Calculated properties

germanium-I, substitutional Pt atom (Pt(Ge)), spin state with total moment 1 μB for defect charge -1 and 0 μB for defect charge -2
functional: HISS
remark: the spin is unsure; this method missed its lab check
(2−/−) level relative to the valence band maximum: 0.85 eV
(2−/−) level's depth below the conduction band minimum: 0.22 eV
experiment: Ge (Fd-3m): defect level above the valence band = 0.5 eV (single crystal, for Pt, acceptor, second level), defect level below the conduction band = 0.2 eV (for Pt, second acceptor level)

diamond cubic silicon (Fd-3m), substitutional Co atom (Co(Si)), defect charge +1, carrier-phonon scattering not included
functional: r²SCAN + T-matrix and Boltzmann transport
remark: this method missed its lab check on dopants that give free carriers
lattice thermal conductivity κ_L (300 K, 1e17 defects/cm³): 165 W/m-K
κ_ph (T = 300 K, n_def = 1 × 10¹⁸ cm⁻³): 162 W/m-K
lattice thermal conductivity κ_l (300 K, 1e19 defects/cm³): 145 W/m-K
lattice thermal conductivity at 300 K for a defect concentration of 1 × 10²⁰ cm⁻³: 91.3 W/m-K
phononic thermal conductivity at 300 K with 1 × 10²¹ defects per cubic centimetre: 37.9 W/m-K

reaction MoO2F2(g) + e⁻ → MoOF2⁺(g) + O(g) + 2e⁻
functional: PBE0-D3(BJ)//ωB97X-D3(BJ)
remark: not checked against measurements
thermochemical onset at 0 K: 15.71 eV

N2H4 on Mo(110) precovered with 1.7 ethylbenzene molecules per nm², 1.75 nm² cell, PhEt: ethylbenzene
functional: rev-vdW-DF2
remark: the search may have missed a lower arrangement of the layer
q_ads (Bader): -0.03 e
ΔWF on adsorption: -0.33 eV
highest harmonic vibrational frequency of the adsorbate: 3295 1/cm

tetragonal (P42/nmc) Hf0.5Zr0.5O2 with S on 3.12% of the anion sites, fully relaxed Hf16Zr16O62S2 supercell, one special quasi-random structure
functional: r²SCAN+rVV10
remark: the tetragonal cell is distorted, and is tetragonal only on average
S effective coordination number: 3.9
mean bond length of sulfur atoms: 2.545 Å

gas-phase dissociation Htriaz → (CH3)2CHNN + NHiPr, parent molecule: 1,3-diisopropyltriazene
functional: ωB97M-V//ωB97X-D3(BJ)
remark: not checked against measurements
bond dissociation energy D_0: 1.97 eV

InAl7N8 (Cm), Mg on Al's site, an ordered alloy, on the 2a site with 4 N neighbours at a mean 1.91 Å
functional: DFT-HSE06
d_NN(Mg–N) at q = -1: 2.03 Å
magnesium displacement from the lattice site in the -1 charge state: 0.01 Å

isolated slab with 12 metal-atom layers built from bulk ferroelectric Pca21 Hf0.5Zr0.5O2 in the (001) orientation, polarization along the c axis, alternating Hf/Zr layers, per 26 Å² surface cell: 2 adsorbed H2O per side, 1 H⁺ moved from the positive to the negative side
functional: one-shot HSE06 on r²SCAN+rVV10 orbitals and geometries
remark: not checked against measurements; rough, as the bare film leaves this phase
H2O uptake energy per cell with respect to the clean slab (negative values favor uptake): -5.237 eV

SiMe3Cl adsorbed on amorphous SiO2 with 4.1 Si-CH3 per nm², coverage 0.69 × 10¹⁴ cm⁻², molecular state
functional: HSE06-D3//r²SCAN+rVV10
remark: not checked against measurements; one small patch, and a learned potential made the glass
adsorbate binding energy E_b (more negative = stronger binding): -0.57 eV

am-InGaZnO4, Ga atom (bonded to 4 O; 3.91 Å from the defect) at an O vacancy (charge 0; the missing O was bonded to 3 In and 1 Ga; nearest metals In at 1.7 Å, In at 2.2 Å, Ga at 2.2 Å, In at 2.3 Å and Ga at 3.5 Å)
functional: DFT-r2SCAN
remark: not checked against measurements; a learned potential made the glass; it may ionize in a larger cell; with the core hole its sign may differ
initial-state contribution to the Ga 1s binding energy shift from the average over Ga atoms in the defect-free film: -0.26 eV
defect-induced initial-state shift in the Ga 1s binding energy of the same atom: -0.08 eV

the reaction BF3* → BF2* + F* on W(110)
functional: r²SCAN+rVV10//rev-vdW-DF2
remark: the same calculation in rev-vdW-DF2 missed its lab check
E_TS − E_IS, with the adsorbed reactant as initial state: 0.40 eV
energy of the activated complex relative to the reactant in the gas phase: -0.54 eV

(2×2)-O/Ru(0001) (0.25 ML, hcp hollow), surface Ru atom (bonded to 9 Ru, and to N of the adsorbate; 0.9 Å below the adsorbate-free surface's top heavy atom) beside intact adsorbed NO, surface coverage 0.99 nm⁻²
functional: r²SCAN on r²SCAN+rVV10 geometries
Ru Bader charge (ground state): 0.27 e
Bader charge of Ru with the core hole (hole charge included): -0.04 e